Simulation summary

formula & symmetry & case & functional & defect formation energy [eV] \\
\hline
Nb3Pd & Pm-3n & neutral Nb vacancy, 32-atom cell, Nb-rich & PBEsol & 2.53 \\